First-principles data

RbLiBr2 in R-3m was studied in r2SCAN, where its static ε$_{r}$ equals 18.
Within r2SCAN, Cu$_{4}$S$_{4}$Zr in I-42m, #121 is found to have a static ε$_{r}$ of 10.
Within PBEsol, YAuO2 in R-3m is found to have a static ε$_{r}$ of 12.
Within r2SCAN, Bi$_{2}$CaO$_{6}$Sr in R3, #146 (-1.5% isotropic strain within the (10-10) plane) is found to have a static ε$_{r}$ of 22.